* orthorhombic CoNiSi (100) surface (Pnma), outermost layer Co, subsurface Ni: r2SCAN meta-GGA work function Φ 4.41 eV